First-principles data

formula  case  theory  remark  result
vacant Al site close to the coherent, pseudomorphic Al₀.₂₅Ga₀.₇₅N/GaN(0001) interface  1.0 Å into the Al0.25Ga0.75N from interface 2, the N face, (000-1), of GaN against Al0.25Ga0.75N, at a site bonded to 4 N  hybrid DFT (HSE06)  one site in one model; this method missed its lab check  isotropic N-14 hyperfine coupling of the atom with the most spin (charge state -1) 18.7 MHz
N_O-H complex near the a-HfO₂/a-In₃GaZn₂O₈ interface  2.6 Å into the amorphous In3GaZn2O8 from interface 1  hybrid DFT (HSE06)  one site in one model; the passivant doesn't stay bonded at the defect; this method missed its lab check  isotropic N-14 hyperfine coupling of the atom with the most spin (charge state +3) 39.6 MHz
N on O's site with added H near the interface of amorphous SiO2 on amorphous InGaZnO4  6.3 Å into the amorphous InGaZnO4 from interface 2  hybrid DFT (HSE06)  one site in one model; this method missed its lab check  isotropic N-14 hyperfine coupling of the atom with the most spin (charge state +1) 30.8 MHz
N_O-H complex near the a-Al₂O₃/a-InGaZnO₄ interface  2.7 Å into the amorphous Al2O3 from interface 1  hybrid DFT (HSE06)  one site in one model; this method missed its lab check  isotropic N-14 hyperfine coupling of the atom with the most spin (charge state +1) 28.1 MHz